Calculated properties

Crystal & Symmetry & System & experimental value & Method & Remark & Enthalpy of formation [eV/atom] \\
\hline
hafnium niobium silicide HfNbSi$_4$ & Amm2, No. 38 & - & - & GGA-PBEsol & - & -0.57 \\
Nb-Co-Ni compound NbCo$_2$Ni & Pmm2, No. 25 & - & - & RPBE & doubtful: it includes the strain energy of another functional's geometry & -0.04 \\
Ce2HfO6 & P-3m1 & - & - & optB88-vdW & doubtful: it includes the strain energy of another functional's geometry & -3.75 \\
Al$_2$O$_2$Se & I4/mmm, No. 139 & - & - & GGA-PBEsol & doubtful: it includes the strain energy of another functional's geometry & -1.86 \\
zirconium aluminum indium carbide ZrAlInC & P$\bar{6}$m2, No. 187 & - & - & r²SCAN & - & -0.35 \\
hafnium tantalum silicide HfTaSi & Pnma, No. 62 & - & - & GGA-PBE & doubtful: it includes the strain energy of another functional's geometry & -0.68 \\
zirconium titanium tantalum silicide ZrTi$_2$TaSi$_8$ & Pmm2, No. 25 & - & - & MACE-MPA-0 (machine-learned potential) & - & -0.53 \\
MoSi2-type Hf$_2$Cu & I4/mmm, No. 139 & - & - & GGA-PBEsol & - & -0.15 \\
lanthanum silver zirconium oxide La$_2$Ag$_2$Zr$_3$O$_{10}$ & I4/mmm, No. 139 & - & - & rVV10 & doubtful: it includes the strain energy of another functional's geometry & -2.91 \\
BaHfSbBi & R3m, No. 160 & - & - & PET-MAD-S 1.6 (machine-learned potential) & - & -0.83 \\
GeSiCSn & R3m, No. 160 & - & - & MACE-MPA-0 (machine-learned potential) & doubtful: it includes the strain energy of another functional's geometry & 0.24 \\
Ge$_2$STe & P4/mmm, No. 123 & - & - & GGA-PBE & - & -0.06 \\
platinum ruthenium nickel silicide PtRuNi$_2$Si$_4$ & Pm, No. 6 & - & - & MACE-MPA-0 (machine-learned potential) & - & -0.57 \\
Ta$_3$SbN$_4$O$_4$ & Cm, No. 8 & - & - & rSCAN & doubtful: it includes the strain energy of another functional's geometry & -1.71 \\
yttrium tantalum sulfide YTaS$_2$ & R$\bar{3}$m, No. 166 & - & - & PET-OMAD-S (machine-learned potential) & - & -1.25 \\
barium strontium zirconium oxide BaSrZr$_2$O$_6$ & Amm2, No. 38 & started as Cm & - & revPBE & doubtful: it includes the strain energy of another functional's geometry & -3.11 \\
SrPbRu2O6 & Amm2 & - & - & GGA-PBEsol & - & -1.45 \\
pyrochlore Lu$_2$Ti$_2$O$_7$ & - & - & - & rSCAN & doubtful: it includes the strain energy of another functional's geometry & -3.65 \\
WO2 & P21/c & - & formation enthalpy = -134 kcal/mol, or -1.94 eV/atom & vdW-DF-C09 & - & -1.93 \\
Sr2RuNbO6 & P4/mmm & - & - & GGA-PBE & - & -2.41 \\
rock salt HfN & - & - & formation enthalpy = -88.24 kcal/mol (cubic) & GGA-PBEsol & - & -1.87 \\
Zr$_2$NS & P4/mmm, No. 123 & - & - & SevenNet-0 (machine-learned potential) & - & -1.29 \\
gadolinium cobalt silicide GdCo$_6$Si$_6$ & P6/mmm, No. 191 & - & - & PBE+U & - & -0.53 \\
lead beryllium sulfide PbBeS$_2$ & R3m, No. 160 & - & - & MACE-MPA-0 (machine-learned potential) & - & -0.52 \\